According to rev-vdW-DF2, Mg3Y3PdAuCu (P3, No. 143) has a mean density of states in a window of roughly ±0.4 eV centred on EF of 0.756 states/eV per atom.

According to HSE06 hybrid DFT, the (11-20) surface of MgPbSnSe3 (P3m1, No. 156) (6.2 Å thin film) has a conduction band minimum below the vacuum level of 3.9 eV.

At the r2SCAN+SOC level, Cl at the Se position (Cl(Se)) in Rh2AgSe4 (I41/amd, No. 141) (on 1 of 16 sublattice sites) shows a mean density of states in a window of roughly ±0.4 eV centred on EF of 0.429 states/eV per atom.

According to DFT (PBEsol), TiSn3O8 (Immm) (remark: doubtful) has an effective mass of electrons of 0.36 mₑ.